Calculated properties

| Crystal | Case | Theory | Remark | E_removal (easiest site found, any ligands from the surface) [eV] |
|---|---|---|---|---|
| initially pristine TiN (100), with 2.8 N per nm² replaced by O | removal of one surface atom as TiO2(g), 0.71 nm² surface cell | r²SCAN+rVV10 | not checked against measurements; an upper bound | 10.62 |
| fluorinated α-Al2O3 (0001) surface with 15.3 bridging F/nm², after uptake of 5.8 HF/nm² | removal of one surface atom as AlF3(g), 1.37 nm² surface cell | RPBE//r²SCAN+rVV10 | not checked against measurements; a rebuilt layer, which a real surface needn't reach; an upper bound | 1.72 |
| Si(100)-(2×1), with one H on each dimer atom, after replacing 6.8 H per nm² by I | removal of one surface atom as SiI2(g), 1.18 nm² cell | rev-vdW-DF2//r²SCAN+rVV10 | not checked against measurements; an upper bound | 4.49 |
| initially clean, siloxane-capped alpha-quartz SiO2(0001) after adsorption of 2.8 × 10¹⁴ HCl molecules/cm² | removal of one surface atom as H2O(g), 1.44 nm² surface cell | HSE06//r²SCAN+rVV10 | not checked against measurements; a rebuilt layer, which a real surface needn't reach; an upper bound | 1.20 |
| Si0.5Ge0.5(100)-(2×1), with one H on each dimer atom, after replacing 6.5 H per nm² by I | removal of one surface atom as GeI4(g), 1.23 nm² surface cell | RPBE//r²SCAN+rVV10 | not checked against measurements; an upper bound; one random arrangement of the alloy | 3.15 |
| initially clean Al(110) after adsorption of 1.1 N atoms per nm² | removal of one surface atom as Al(g), 0.90 nm² surface cell | RPBE//r²SCAN+rVV10 | not checked against measurements; an upper bound | 3.15 |
| initially bare Mo(100), after adsorbing 10.1 N per nm² | removal of one surface atom as Mo(g), 0.79 nm² cell | RPBE//r²SCAN+rVV10 | not checked against measurements; a rebuilt layer, which a real surface needn't reach; an upper bound; r2SCAN+rVV10's magnetism here may be an artefact | 6.19 |
| reconstructed clean β-Ga2O3(010) surface after adsorption of 2.9 HCl molecules per nm² | removal of one surface atom as H2O(g), 1.37 nm² surface cell | RPBE//r²SCAN+rVV10 | not checked against measurements; an upper bound | 1.53 |
| initially clean Ni(111) after adsorption of 14.4 Cl atoms per nm² | removal of one surface atom as Ni(g), 0.62 nm² surface cell | rev-vdW-DF2//r²SCAN+rVV10 | not checked against measurements; a rebuilt layer, which a real surface needn't reach; an upper bound; its electronic state is in doubt | 5.15 |
| initially bare InP(110), after adsorbing 6.1 HF per nm² | removal of one surface atom as InF3(g), 1.47 nm² cell | rev-vdW-DF2//r²SCAN+rVV10 | not checked against measurements; an upper bound | 4.13 |
| initially bare amorphous HfO2, after adsorbing 5.0 HF per nm² | removal of one surface atom as H2O(g), 1.20 nm² cell | HSE06//r²SCAN+rVV10 | not checked against measurements; a rebuilt layer, which a real surface needn't reach; an upper bound; one patch of a glass that a learned potential made | 1.40 |
| monolayer MoS2 + 2.9 F/nm² adsorbed | removal of one surface atom as SF4(g), 1.40 nm² surface cell | RPBE//r²SCAN+rVV10 | not checked against measurements; a rebuilt layer, which a real surface needn't reach; an upper bound; its electronic state is in doubt | 6.70 |